Calculated properties

Crystal  Space group  Case  Functional  Remark  Result
Pt₆BaLi₆  #71  -  Eliashberg theory (on r2SCAN's linear response, with PBEsol's spin-orbit correction)  -  linear specific heat coefficient γel (r2SCAN, incl. any SOC correction) 11.32 mJ/(mol K²); anisotropic Eliashberg Tc with the r2SCAN functional (incl. SOC correction, if any) 0.0 K; r2SCAN e-ph coupling parameter λ (incl. SOC correction, if any) 0.28; Tc (iso. Eliashberg, r2SCAN, incl. any SOC correction) 0.0 K; λ⟨ω²⟩ 84 meV²; r2SCAN logarithmically averaged phonon energy ħω_log, with the spin-orbit coupling correction if any 12.1 meV
CaLiN  #62  -  Boltzmann equation in r2SCAN  -  off-diagonal share of the lattice thermal conductivity at room temperature from r2SCAN Boltzmann transport 5.00 %; κL,max/κL,min at room temperature (r2SCAN, BTE) 1.72; lowest directional κL at room temperature (r2SCAN, phonon BTE) 6.91 W/mK; r2SCAN BTE mode-averaged phonon linewidth normalized by frequency at room temperature 2.00 %; orientation-averaged phonon thermal conductivity at room temperature from r²SCAN Boltzmann transport calculations 9.00 W/mK
K2NiF4-type AlNdCaO₄  #107  (001) face  r2SCAN+rVV10  may be polar  surface energy per unit area 1.56 J m⁻²
Mo₂YNaO₈  #82  -  r2SCAN+rVV10  -  bulk modulus 90 GPa
AuK₅I₄  #139  -  strained cells' stresses (r2SCAN+rVV10)  -  longitudinal elastic modulus (AMSET input) 23 GPa
RhIrIn2  Fm-3m  (110) surface  r2SCAN meta-GGA  -  surface energy per unit area 1.18 J m⁻²
ordered Hg₀.₂Cd₀.₈Te  #160  (112̄3) face  r2SCAN+rVV10  -  surface energy per unit area 0.40 J m⁻²
CoTa₂  #140  -  r2SCAN meta-GGA  -  enthalpy of formation -0.18 eV per atom
Mg₂ScGe₂  #164  -  r2SCAN meta-GGA  -  enthalpy of formation -0.45 eV per atom
Li4MnGeO6  C2  -  r2SCAN+U  -  ρ 4.18 g cm⁻³; energy relative to the most stable decomposition products 1 meV atom⁻¹
Al₂La₃  #71  (112) face  r2SCAN meta-GGA  -  work function 3.07 eV
FeSiB  #12  -  r2SCAN meta-GGA  -  ratio of the second-largest to the largest principal plasma energy 0.48; solar absorptance of a flat surface 52 %; T_vis (daylight, 200 nm thick film) 0.00 %; −ε1/ε2 at 555 nm 0.00; reflectance at 555 nm 50 %; reflectance difference between polarizations at 555 nm 10 points
CdHo₂Te₄  #227  -  r2SCAN meta-GGA  -  shear modulus of elasticity 15 GPa; modulus of elasticity in tension 41 GPa
In₂Hf₆N  #164  -  r2SCAN meta-GGA  -  enthalpy of formation -0.59 eV per atom
Ta₂HfP  #63  -  r2SCAN meta-GGA  -  enthalpy of formation -0.80 eV per atom
antiperovskite Ca₃SbN  -  -  HSE06 hybrid DFT  -  calculated lowest direct bandgap 1.09 eV
Ga₂LaH₂  #164  -  Boltzmann equation in r2SCAN  -  off-diagonal share of the lattice thermal conductivity at room temperature from r2SCAN Boltzmann transport 2.02 %; r2SCAN BTE mode-averaged phonon linewidth normalized by frequency at room temperature 6.96 %
double perovskite ScCa₂SbO₆  -  -  r2SCAN meta-GGA  -  ion-clamped dielectric constant 3.89; lowest zone-center optical phonon frequency 115 cm⁻¹; highest phonon frequency at Γ with the non-analytical term correction 752 cm⁻¹; mean polar phonon frequency 212 cm⁻¹
ScFeCo2  R-3m  -  r2SCAN meta-GGA  -  maximum local magnetic moment 2.80 μB; Js 1.05 T; energy change from FM to the most stable non-FM ordering 144 meV per magnetic atom
Sr3Sc(BO3)3  R-3  (02-21) surface  r2SCAN meta-GGA  -  surface energy per unit area 1.08 J m⁻²
HgAg₂GeS₄  #7  -  HSE06 hybrid DFT  -  calculated lowest direct bandgap 1.53 eV
Hf3BeN  Cmcm  -  Ziman's formula (on r2SCAN's electron-phonon coupling, with PBEsol's spin-orbit correction)  -  d ln ρe-ph/dT at room temperature (r2SCAN, SOC-corrected where applicable) 0.385 % per K
ULu₂O₆  #150  temperature: 900, bands: hse06, carriers: electrons, doping: 19  perturbation theory (r2SCAN)  -  electronic relative permittivity εel provided to AMSET 4.4
YScSe3  Cmcm  -  perturbation theory (r2SCAN)  -  electronic relative permittivity εel provided to AMSET 8.9
La2C3  I-43d  -  r2SCAN, from the optical spectrum  -  intraband plasma frequency 1.41 eV
Nb₂Ba₂O₇  #2  gap: G0W0, wavelength: 800, thickness: 500  r2SCAN with independent particles and G0W0's gap, where absorption reaches 1 per μm  by direct transitions alone, 0.05 eV above the indirect gap  optical absorption edge taken at α = 1 μm⁻¹ 6.98 eV
In₆PtK  #123  -  r2SCAN, from the optical spectrum  -  intraband plasma frequency 5.12 eV
Pr₂C₂H  #12  -  r2SCAN meta-GGA  -  cell volume per atom 17.4 Å3/atom
MnLi₅F₈  #65  -  r2SCAN+U  -  cell volume per atom 9.9 Å3/atom
PbK₂O₃  #36  gap: own, wavelength: 589, thickness: 500  r2SCAN with independent particles and r2SCANh's gap  -  spread in the absorption edge across light polarizations 0.27 eV; optical absorption coefficient α at 589 nm 0.00 per μm; maximum theoretical power conversion efficiency (PCE) of a solar absorber layer 500 nm thick 7.8 %; ε∞ (IPA) 3.54
ZnPt3O6  Cmmm  -  HSE06 hybrid DFT  -  magnetic moment per atom 0.00 μB per atom
TiMg₄N₄  #63  temperature: 900, bands: hse06, carriers: holes, doping: 19  strained cells' stresses (r2SCAN)  -  longitudinal elastic modulus (AMSET input) 221 GPa